PtSi$_{4}$ in Ccce, orthorhombic by DFT (r2SCAN) -> near-Fermi-level density of states (DOS, window half-width ≈ 0.2 eV) 0.078 states/eV per atom
Ag$_{3}$ClI$_{2}$ in Imm2, orthorhombic by MACE-MPA-0 (machine-learned potential) -> bulk modulus 27 GPa